Compound, System, Method, Remark, Result
reaction Ru(hfac)2(CO)2* → Ru(hfac)(CO)2* + hfac* on Ru(0001) precovered with 5.0 H per nm², "1.59 nm² cell, hfac: hexafluoroacetylacetonate", RPBE//rev-vdW-DF2, "the search may have missed a lower arrangement of the layer; DFT didn't follow the whole path; the reactant is unbound in this method, so this means little; the top lies below the separated reactants or products", "forward barrier Ea,fwd, referenced to the adsorbed reactant -0.17 eV"
elementary step CH3OH* → CH3O* + H* on CO-covered Rh(211) with 9.4 preadsorbed CO per nm², 1.07 nm² cell, r2SCAN+rVV10//rev-vdW-DF2, "the same calculation in rev-vdW-DF2 missed its lab check on clean surfaces' barriers; the layer rearranges into a higher form than its reference, and a lower one may exist; the slab's lower magnetic state isn't used", "forward barrier Ea,fwd, referenced to the adsorbed reactant 0.96 eV; activation barrier for the back reaction starting from separately adsorbed products 0.74 eV; change in transition-state energy from the clean surface, with both energies relative to the gas 0.44 eV"